Calculated properties

Within rev-vdW-DF2, cyclo[C(CH2CH3)(O)CHCHCHCH]* on Ir(111) is found to have a d_min(O–Ir), adsorbate O to surface Ir of 1.98 Å, a d_min(C–Ir), adsorbate C to surface Ir of 2.11 Å, a longest intra-adsorbate C-C bond length of 1.56 Å and an intramolecular C–O bond length of the adsorbed species of 1.41 Å.